Task: estimate the HSE06 result for a Sr-on-Si substitution in 4H-CSi (4H polytype, quasi-cubic (k) Si site, charge -2) (remark: from a small supercell, whose images affect the defect strongly).
Answer: on-site spring constant k_min of strontium in the most compliant direction 17.9 eV/Å², intermediate principal on-site spring constant k_mid of strontium 17.9 eV/Å² and on-site force constant of Sr along the stiffest direction 18.1 eV/Å²